Task: estimate the PBEsol on r2SCAN+rVV10 geometries result for a Pca2_1 Hf₀.₅Zr₀.₅O₂ (011) slab in vacuum (8 cation layers) (polarization along the c axis, alternating Hf/Zr layers, per 37 Å² surface cell: 2 adsorbed H₂O per side, 1 H⁺ moved from the positive to the negative side) (remark: not checked against measurements; sensitive to the arrangement of H).
Answer: difference in vacuum energy level, positively poled face minus negatively poled face 1.24 eV

Q: What does DFT (PBEsol) give for a kink in the step along [1-11] on the (110) surface of Mo in Im-3m (unreconstructed, from the vicinal (15 10 -3) surface with kinks 9.9 Å apart and terraces 8.7 Å wide, for the Mo atom with 9 neighbours within 3.25 Å)?
A: The displacement u⊥ from the bulk lattice site (normal to the vicinal plane, positive outwards) is -0.16 Å, the average change from bulk in the lengths of bonds to neighboring atoms is -2.3 % and the occupied d-band center relative to the Fermi level is -2.23 eV.